First-principles data

## Sr-doped rock-salt MgO (4 Sr replacing Mg in 16 formula units), single SQS, zero stress, space group Cm, pseudocubic a ≤ b ≤ c
LDA results
remark: not checked against measurements; the cell is polar, so this may be a frozen ferroelectric's response; includes local shifts around the defects
ionic polarization from formal charges: 5.9 μC/cm²

## reaction RhCp(CO)2* → Rh(cyclo[CCHCHCHCH])(CO)2* + H* on Rh(111) precovered with 5.1 H per nm², lateral cell area: 1.57 nm²
rev-vdW-DF2 results
C-H distance in the transition state (breaking bond): 1.59 Å
magnitude of the transition state's imaginary frequency (rigid slab): 775 cm-1
net Bader charge on the adsorbate in the transition state: -0.46 e
zero-point correction to the forward barrier: -0.24 eV

## clean (100) surface of TiN, surface Ti atom (bonded to 5 N, and to Cl of the adsorbate; 0.1 Å below the adsorbate-free surface's top heavy atom; one of 5 alike) beside intact adsorbed Si2Cl6, θ = 0.86 nm⁻²
r2SCAN on r2SCAN+rVV10 geometries results
remark: partly dissociated, with a bond stretched by over 18%
Bader charge of Ti (ground state): 1.87 e
Bader charge of Ti (with the core hole, counting its charge): 1.50 e

## aluminum and silicon co-doped monoclinic HfO2 (P21/c) on 6.25% and 3.12% of cation sites respectively, with 1.56% of O sites vacant for charge compensation, zero pressure, one Hf29Al2SiO63 SQS
r2SCAN+rVV10 results
remark: not checked against measurements
shortest edge of the pseudocubic cell: 5.090 Å
middle edge of the pseudocubic cell: 5.105 Å
longest edge of the pseudocubic cell: 5.302 Å

## amorphous SiO2 surface with OH at an areal density of 4.1 nm⁻², C atom (in C4H11O2Si; bonded to 3 H and O) of the adsorbed product of the step O-Si(nPr)(OMe)2* + H2O → O-Si(nPr)(OH)(OMe)* + MeOH (earlier: Si(nPr)(OMe)3 binds at O-H and loses OMe as MeOH), θ = 0.69 nm⁻²
PBEsol ΔSCF on r2SCAN+rVV10 geometries results
remark: not checked against measurements; one small patch, and a learned potential made the glass; the surface is metastable, as it has a lower form; the product may have lower forms
core-level C 1s binding-energy shift (relative to C bonded to 3 H and O in gaseous Si(nPr)(OMe)3): -0.27 eV

## reaction SbCl2(NCO)(g) + e⁻ → SbCl(NCO)⁻(g) + Cl(g)
PBE0-D3(BJ)//ωB97X-D3(BJ) results
remark: not checked against measurements
thermochemical threshold energy at 0 K: 1.49 eV

## anatase titania, gold interstitial (Au_i)
r2SCAN with HSE06 band edges results
remark: a lower state may be missing
zero phonon line (hole capture at charge +1): 2.26 eV
relaxation energy (hole capture at charge +1): 1.07 eV
mean phonon energy (hole capture at charge +1): 51 meV
lower bound on the Huang Rhys factor (hole capture at charge +1): 21.0
classical barrier to nonradiative capture (hole capture at charge +1): 0.33 eV
emission width at 300 K (hole capture at charge +1): 0.63 eV

## a-InGaZnO4, O atom (bonded to 4 In; 3.62 Å from the defect) at an O vacancy (charge 0; the missing O was bonded to 3 In and 1 Ga; nearest metals In at 1.9 Å, In at 2.0 Å, In at 2.5 Å, Ga at 2.5 Å and Ga at 2.9 Å)
HSE06 on r2SCAN geometries results
remark: such values missed their lab check; a learned potential made the glass
quadrupole coupling C_Q of ¹⁷O: -1.88 MHz